trigonal Fr2LiCrF6 in P-3m1; r2SCAN+U; hole eff. mass (ab plane): 36 m₀; c-axis hole effective mass: 14 m₀